{"compound": "zinc-blende InP", "system": "point defect Pt(In), +1 charge state, spin-1, near-Cs symmetry", "method": "r2SCAN on HSE06 geometries", "remark": "the ground state is unsure", "net spin magnetization summed over all In sites [electrons]": 0.26, "net spin magnetization summed over all P sites [electrons]": 1.18, "net spin magnetization summed over all Pt sites [electrons]": 0.56}
{"compound": "bixbyite In2O3", "space_group": "Ia-3", "system": "nearest-neighbor N(O)–Zn(In) pair, q = -1, S = 1/2, 6-fold coordinated In site with a mean O–In distance of 2.19 Å, approximate C1 symmetry", "method": "r2SCAN on HSE06 geometries", "net spin magnetization summed over all In sites [electrons]": -0.02, "net spin magnetization summed over all N sites [electrons]": 0.87, "net spin magnetization summed over all O sites [electrons]": 0.13, "net spin magnetization summed over all Zn sites [electrons]": 0.02}